- BiSn5Cu4Au2 (space group P3m1), neutral Au-site vacancy (VAu) (site 1 of 2), relative to the pure elements, supercell of 36 atoms: rVV10 (remark: doubtful: it includes the strain energy of another functional's geometry) E_f 0.5 eV
- Al3AgSc3Ge2 (space group P-62m), (10-10)-oriented surface, film thickness 17.5 Å: r2SCAN+D3(BJ) surface energy per unit area 1.4 J m⁻²
- VTiO3 (space group R-3): M06-SX theoretical maximum gap around the Fermi energy 1.759 eV, theoretical energy gap between occupied and unoccupied states 1.759 eV, maximum spin magnetic moment on a single atom 2.490 μ_B
- Al2V3C (space group P4_132): PBEsol density of electronic states g(E) within roughly 0.4 eV on either side of the Fermi level 0.534 states/eV per atom, arithmetic mean of the Voigt and Reuss shear moduli 128.5 GPa, VRH Young's modulus 317.3 GPa, elastic tensor component C11 349.1 GPa, elastic tensor component C12 124.5 GPa, elastic tensor component C44 140.5 GPa
- InIr2Nb2 (space group P4/mbm), (1 0 0)-oriented surface, film thickness 11.5 Å: HSE06 work function Φ 4.2 eV
- CrV7 (space group I4/mmm), (1 0 0)-oriented surface, film thickness 4.2 Å: r2SCAN mean NN distance 2.362 Å, slab thickness between the outermost nuclei 2.208 Å, shortest interatomic distance 2.262 Å
- Cr2Se2ClI (space group Pmm2), ultrathin sheet, 1 monolayer: SevenNet-l3i5 (machine-learned potential) (remark: doubtful: it includes the strain energy of another functional's geometry) formation energy per atom -0.6 eV/atom
- Pd5Pt (space group C2/m), (0 1 0)-oriented surface, film thickness 12.4 Å: HSE06 work function Φ 4.9 eV
- Cu7Ge (space group Fm-3m), neutral Cu-site vacancy (VCu) (next to 12 Cu), 32-atom supercell, Ge-rich conditions: OFR2 (remark: doubtful: it includes the strain energy of another functional's geometry) E_f 0.9 eV
- Al4InAu3Ca2 (space group P-4m2): HSE06 density of electronic states g(E) within roughly 0.4 eV on either side of the Fermi level 0.356 states/eV per atom
- Zr8C4O (space group P-4m2): TM density of electronic states g(E) within roughly 0.4 eV on either side of the Fermi level 0.525 states/eV per atom
- Au3Ca4Sb (space group I4/mmm): LDA (remark: doubtful) density of electronic states g(E) within roughly 0.4 eV on either side of the Fermi level 0.461 states/eV per atom
- D03 GaFe3, Ga-site Hg (HgGa), 25% Hg substitution: HISS (remark: doubtful: the average over energy may be far from the value at the Fermi level itself, and can even change the other way) density of electronic states g(E) within roughly 0.4 eV on either side of the Fermi level 0.342 states/eV per atom, spin polarization around the Fermi energy -30.92 %
- copper(I) chromite (space group Cmcm), neutral Cr-site vacancy (VCr), 32-atom host supercell: DD-RSH-CAM theoretical maximum gap around the Fermi energy 1.425 eV, theoretical energy gap between occupied and unoccupied states 0.909 eV, total magnetization of the cell 2 μ_B, maximum spin magnetic moment on a single atom 2.647 μ_B [observed: undoped CuCrO2 (R-3m): band gap 3.2 eV]
- CuAg2La4Mg (space group C2/m): HSE06 density of electronic states g(E) within roughly 0.4 eV on either side of the Fermi level 0.828 states/eV per atom
- CdSn4Se5 (space group I4/m), (100) surface, 18.6 Å film: r2SCAN E_vac − E_CBM 3.7 eV
- β-indium(II) selenide (space group P6_3/mmc), ultrathin sheet, 2 ML: LDA electron effective mass 0.14 m_0
- Al2Ga2Sr3 (space group C2/m), Al-site Cd (CdAl), sublattice concentration 1/8: PET-MAD-S 1.6 (machine-learned potential) energy of substitution 0.1 eV
- Ag2RhSr4, (110)-oriented film, approximately 13 Å thick, indexed in the ordered unit cell, with Na on the outermost Sr sites: PBEsol density of electronic states g(E) within roughly 0.2 eV on either side of the Fermi level 0.627 states/eV per atom
- Sn2CdPbSe4 (space group P2/m), neutral antisite Cd on the Sn sublattice (CdSn) (site 2 of 2), 32-atom host supercell: PBE0 theoretical maximum gap around the Fermi energy 0.943 eV, theoretical energy gap between occupied and unoccupied states 0.943 eV
- MnSb2S4 (space group P-1), S-site N (NS) (site 2 of 4), sublattice concentration 1/16: LDA (remark: not the ground state; doubtful: the cells may differ in a second way, such as a distortion that only some of them made, so their differences needn't come from the stated change) theoretical energy gap between occupied and unoccupied states 0.000 eV
- GaCu2RhSc4 (space group R-3m), (10-10)-oriented surface, film thickness 4.0 Å: r2SCAN density of electronic states g(E) within roughly 0.2 eV on either side of the Fermi level 0.966 states/eV per atom
- SnBiSbTe4, neutral Sn vacancy (site 2 of 2) in a sheet, 28-atom cell: PBEsol work function Φ 5.1 eV
- La6IrRhO14 (space group C2/m): LDA (remark: doubtful: it includes the strain energy of another functional's geometry) formation energy referenced to the Cmcm phases of La3IrO7 and La3RhO7 -2.615 meV atom⁻¹
- YPt2Ge2 (space group P4/nmm), neutral Pt vacancy (4-fold site), 30-atom cell: vdW-DF3-opt2 density of electronic states g(E) within roughly 0.4 eV on either side of the Fermi level 0.482 states/eV per atom
- SnAl2Sr3O9 (space group P-3m1), neutral Sr-site vacancy (VSr) (site 2 of 2), relative to the pure elements, supercell of 45 atoms: HSE06 (remark: doubtful: it includes the strain energy of another functional's geometry) E_f 10.7 eV
- Zn2Be2MgS5 (space group R3m): r2SCAN electron effective mass 0.43 m_0
- AlSc2Y2N5 (space group C2/m): HSE12s theoretical electronic band gap 1.4 eV
- NbTa11 (space group Cmmm), (0 1 0)-oriented surface, film thickness 13.9 Å: r2SCAN density of electronic states g(E) within roughly 0.2 eV on either side of the Fermi level 1.245 states/eV per atom
- SnPd12Sc3 (space group P4/mmm): r2SCAN length of lattice vector a 3.988 Å, unit-cell edge length c 15.87 Å
- GaIn8Mg6 (space group R-3), neutral In self-interstitial (In_i), 30-atom host supercell: PBEsol greatest distance moved by any host atom 0.448 Å
- Pd5Co (space group Cmmm), (1 0 0)-oriented surface, film thickness 7.6 Å: HSE03 (remark: doubtful) spin polarization around the Fermi energy -43.52 %